formula  space group  case  method  remark  result
orthorhombic CoB  #62  -  r2SCAN  without LO-TO splitting  highest zone-center phonon frequency 735 cm⁻¹
orthorhombic CaZnGeO₄  #63  -  r2SCAN  -  mean phonon frequency (Ca) 238 cm-1; mean phonon frequency (Zn) 175 cm-1; mean phonon frequency (Ge) 294 cm-1; mean phonon frequency (O) 451 cm-1
orthorhombic SrAu₃In₃  #59  -  r2SCAN  -  rms displacement at 298 K (In, a) 0.112 Å; rms displacement at 298 K (In, b) 0.110 Å; rms displacement at 298 K (In, c) 0.111 Å
orthorhombic BaYCuS₃  #63  mobile holes (h⁺)  r2SCAN+SOC  -  Seebeck coefficient at 900 K (doping 1e+18 per cm³) 726 μV/K; Seebeck coefficient at 900 K (doping 1e+19 per cm³) 530 μV/K; Seebeck coefficient at 900 K (doping 1e+20 per cm³) 336 μV/K; Seebeck coefficient at 900 K (doping 1e+21 per cm³) 161 μV/K
orthorhombic Ba₂MnAs₂  #72  temp. 300 K  r2SCAN+rVV10  -  lattice thermal conductivity (a) 1.7 W/(m K); lattice thermal conductivity (b) 1.4 W/(m K); lattice thermal conductivity (c) 2.5 W/(m K)
alpha-Ba₂P₂O₇  -  -  r2SCAN  -  nearest neighbours (P–O) 1.51 Å; nearest neighbours (Ba–O) 2.60 Å
Ca2Cu  Pnma  -  r2SCAN+rVV10  -  highest mode slope 5.7 cm-1/GPa; highest mode Gruneisen parameter 0.76; least Gruneisen parameter of modes from 50 cm-1 0.4; bulk modulus 25 GPa
orthorhombic AlVMoO₇  #62  temp. 300 K  r2SCAN  -  lattice thermal conductivity 2.9 W/(m K); isotopically pure lattice thermal conductivity 2.9 W/(m K); lattice thermal conductivity in 100 nm grains 2.6 W/(m K); lattice thermal diffusivity 1.4 mm²/s; isochoric heat capacity 2.07 MJ/(m³ K); heat capacity weighted anharmonic linewidth percent of frequency 3.0
chalcopyrite CdGeP₂  #122  -  r2SCAN  -  largest shear thickness coupling k2 0.3 %; largest clamped film e31f 0.13 C/m²; largest harvesting figure 0.1 GPa
monoclinic Cu₂HgSiTe₂S₂  #5  -  r2SCAN  signs depend on the cell's orientation  piezoelectric stress coefficient (e14) 0.09 C/m²; piezoelectric stress coefficient (e16) 0.14 C/m²; piezoelectric stress coefficient (e21) 0.41 C/m²; piezoelectric stress coefficient (e22) 0.25 C/m²; piezoelectric stress coefficient (e23) 0.04 C/m²; piezoelectric stress coefficient (e25) -0.15 C/m²
monoclinic Sr₄LaO(BO₃)₃  #8  temp. 300 K  r2SCAN  -  lattice thermal conductivity within one 100 nm grain (a) 1.0 W/(m K); lattice thermal conductivity within one 100 nm grain (b) 1.0 W/(m K); lattice thermal conductivity within one 100 nm grain (c) 1.5 W/(m K)
orthorhombic Mg₁₄NiCoO₁₆  #47  -  r2SCAN+U  -  isochoric specific heat at 298 K 0.832 J/(g K)
BaB2S4  Cc  at 300 K  r2SCAN  -  lattice thermal conductivity 1.5 W/(m K); isotopically pure lattice thermal conductivity 1.5 W/(m K); lattice thermal conductivity in 100 nm grains 1.1 W/(m K); lattice thermal diffusivity 1.0 mm²/s; isochoric heat capacity 1.47 MJ/(m³ K); heat capacity weighted anharmonic linewidth percent of frequency 2.5
monoclinic FrAuSiS₃  #12  -  r2SCAN+rVV10  -  isochoric specific heat at 298 K 0.242 J/(g K)
double perovskite Ca₂AlTaO₆  -  temp. 300 K  r2SCAN  -  lattice thermal conductivity 6.5 W/(m K); isotopically pure lattice thermal conductivity 6.5 W/(m K); lattice thermal conductivity in 100 nm grains 4.6 W/(m K); lattice thermal diffusivity 2.3 mm²/s; isochoric heat capacity 2.83 MJ/(m³ K); heat capacity weighted anharmonic linewidth percent of frequency 1.8
tetragonal Ba₃SiS₅  #140  -  r2SCAN+rVV10 and r2SCAN  -  electron Frohlich coupling 3.40; electron polaron binding 98 meV; electron polaron mass 2.6 m_e; hole Frohlich coupling 2.61; hole polaron binding 75 meV; hole polaron mass 1.2 m_e
tetragonal Ba₂CuScO₄  #123  -  r2SCAN  without LO-TO splitting  highest zone-center phonon frequency 683 cm⁻¹
tetragonal BeZnGe₂As₄  #121  -  r2SCAN  -  rms displacement at 298 K (Be, c) 0.095 Å; rms displacement at 298 K (Be, perpendicular to c) 0.095 Å; rms displacement at 298 K (Zn, c) 0.099 Å; rms displacement at 298 K (Zn, perpendicular to c) 0.096 Å; rms displacement at 298 K (Ge, c) 0.084 Å; rms displacement at 298 K (Ge, perpendicular to c) 0.082 Å
monoclinic In₂Ti₂O₇  #12  mobile holes (h⁺)  HSE06+SOC  -  Seebeck coefficient at 600 K (doping 1e+18 per cm³) 823 μV/K; Seebeck coefficient at 600 K (doping 1e+19 per cm³) 625 μV/K; Seebeck coefficient at 600 K (doping 1e+20 per cm³) 426 μV/K; Seebeck coefficient at 600 K (doping 1e+21 per cm³) 228 μV/K
cubic HgIr₂S₄  #227  -  r2SCAN  -  rms displacement along one axis at 0 K (Hg) 0.038 Å; rms displacement along one axis at 0 K (Ir) 0.027 Å; rms displacement along one axis at 0 K (S) 0.043 Å
monoclinic C₅H₈ClN₃  #12  -  HSE06  -  electronic permittivity 2.89; refractive index 1.70; birefringence 0.321; reflectance below the gap 0.067; electronic polarisability 14.7 Å³ per formula unit
rhombohedral ScZrN₂  #166  -  r2SCAN  -  superconducting temperature at other mu star (0.10) 6.8 K; superconducting temperature at other mu star (0.16) 2.4 K
monoclinic TlBiP₂S₆  #4  -  r2SCAN  -  formation energy -0.43 eV per atom
orthorhombic WO₂F₂  #26  conduction electrons  r2SCAN+SOC  -  highest power factor over relaxation time (300 K) 9.7 ×10¹⁰ W/(m K² s); highest power factor over relaxation time (600 K) 19 ×10¹⁰ W/(m K² s); highest power factor over relaxation time (900 K) 28 ×10¹⁰ W/(m K² s)
monoclinic ordered SnSe₀.₂₅S₀.₇₅  #6  conduction electrons  r2SCAN+SOC  The undoped crystal's own electrons and holes change the coefficient by 10 μV/K or more up to 10¹⁸ per cm³ at 900 K, and the second set's often at heavier doping and lower temperature too. Those values hang on the gap, and on giving electrons and holes the same relaxation time. r2SCAN usually makes a gap too narrow. HSE06 gives these bands a gap of 0.99 eV  Seebeck coefficient at 900 K (doping 1e+18 per cm³) -516 μV/K; Seebeck coefficient at 900 K (doping 1e+19 per cm³) -402 μV/K; Seebeck coefficient at 900 K (doping 1e+20 per cm³) -232 μV/K; Seebeck coefficient at 900 K (doping 1e+21 per cm³) -114 μV/K
monoclinic PtGeSe₄  #12  temp. 300 K  r2SCAN+rVV10  -  frequency below which heat is carried in 100 nm grains (50%) 69 cm-1; frequency below which heat is carried in 100 nm grains (90%) 132 cm-1
Cu2InAlSe2S2  P1  -  r2SCAN  -  refractive indices for light polarised (at θ = 40° from z and φ = 176° from x) 2.738; refractive indices for light polarised (at θ = 90° from z and φ = −93° from x) 2.766; refractive indices for light polarised (at θ = 50° from z and φ = −3° from x) 2.796
hexagonal KNbS₂  #194  -  r2SCAN  -  vibrational free energy (50 K) 43 meV/atom; vibrational free energy (100 K) 41 meV/atom; vibrational free energy (200 K) 28 meV/atom; vibrational free energy (298 K) 5 meV/atom; vibrational free energy (600 K) -105 meV/atom; vibrational free energy (1000 K) -309 meV/atom
K2CdPb  Cmcm  holes  HSE06+SOC  -  Seebeck coefficient at 900 K (doping 1e+18 per cm³) -99 μV/K; Seebeck coefficient at 900 K (doping 1e+19 per cm³) -55 μV/K; Seebeck coefficient at 900 K (doping 1e+20 per cm³) 231 μV/K; Seebeck coefficient at 900 K (doping 1e+21 per cm³) 163 μV/K
HgSO4  Pmn21  -  r2SCAN  -  largest longitudinal e 0.46 C/m²; largest longitudinal d 12.4 pC/N; largest shear d 29.4 pC/N; size of hydrostatic d 2.9 pC/N; largest longitudinal g 108 mV m/N; largest thickness coupling k2 2.1 %
monoclinic Ba₂GeAs₂  #14  -  r2SCAN+SOC  The undoped crystal's own electrons and holes change the coefficient by 10 μV/K or more up to 10¹⁸ per cm³ at 600 K and up to 10¹⁹ at 900 K, and the second set's often at heavier doping and lower temperature too. Those values, of which some even have their sign reversed, hang on the gap, and on giving electrons and holes the same relaxation time. r2SCAN usually makes a gap too narrow. HSE06 gives these bands a gap of 0.91 eV  undoped Seebeck coefficient (best conducting, 600 K) -429 μV/K; undoped Seebeck coefficient (best conducting, 900 K) -287 μV/K; undoped Seebeck coefficient (second, 600 K) -455 μV/K; undoped Seebeck coefficient (second, 900 K) -404 μV/K; undoped Seebeck coefficient (third, 600 K) 519 μV/K; undoped Seebeck coefficient (third, 900 K) 351 μV/K
NiAs-type PtBi  #194  -  r2SCAN  -  plasma energy (a) 7.5 eV; plasma energy (c) 6.5 eV